DFT results

According to DFT-r2SCAN, CuAu-I Ga0.5Al0.5As has a K_0 of 74 GPa.
At the PET-OMat-S (machine-learned potential) level, Co4AlFe3 (space group Im-3m) shows a K_0 of 177 GPa.
According to PET-OMAD-S (machine-learned potential), TaW2Mo2C5 (space group P3m1) has a K_0 of 329 GPa.
According to DFT-PBEsol, Ti3NbCN3 (space group Cm) has a K_0 of 298 GPa.